First-principles data

1. Ca2PtAu(110) (P4/mmm), film thickness 5.0 Å: GGA-PBEsol γ_surf 0.73 J/m²
2. Hf5NbRh4 (P4/mmm), (110) surface, 9.3 Å film: MACE-MPA-0 (machine-learned potential) γ_surf 1.54 J/m²
3. Sn2Ge3C(11-20) (P3m1), film thickness 7.9 Å: optB88-vdW (remark: doubtful: it includes the strain energy of another functional's geometry) γ_surf 0.73 J/m²
4. BaCa2Br6(11-20) (P-31m), film thickness 3.7 Å: GGA-PBEsol γ_surf 0.23 J/m²
5. double perovskite Ca2ScSbO6(010), film thickness 11.3 Å: HSE γ_surf 1.41 J/m²
6. Pd2AuIn2(100) (P4/mbm), film thickness 3.7 Å: r²SCAN γ_surf 1.14 J/m²
7. ordered InP0.8Sb0.2(010) (Cm), film thickness 8.5 Å: GGA-PBEsol γ_surf 0.58 J/m²
8. Y3ScAg2 (P4/mmm), (101) surface, 13.6 Å film: DFT-LDA (remark: doubtful: it includes the strain energy of another functional's geometry) γ_surf 1.48 J/m²